Cu$_3$Au$_3$Ga$_2$ (Fmmm) by PBEsol+D3(BJ) (remark: doubtful: it includes the strain energy of another functional's geometry) -> enthalpy of mixing ΔH$_{mix}$ from the Pm$\bar{3}$m end members Cu$_3$Ga and Au$_3$Ga 0.334 meV per atom